With r2SCAN meta-GGA, we obtain for an In atom (bonded to 6 O; 3.36 Å from the defect) at an O vacancy holding two H (charge +2; as one H on metal and a hydroxyl; the missing O was bonded to 2 In and 1 Ga; nearest metals Ga at 1.9 Å, In at 2.0 Å, In at 2.3 Å, Ga at 3.3 Å and Zn at 3.6 Å) in amorphous InGaZnO4 (cooled at 3 K/ps) (remark: not checked against measurements; a learned potential made the glass; without the cell's charged background, about 0.2 eV higher per unit of positive charge; with the core hole its sign may differ) an initial-state In 1s binding-energy shift (relative to its element's mean in the defect-free film) of -0.36 eV and an initial-state In 1s binding-energy shift (relative to the same atom without the defect) of 0.13 eV.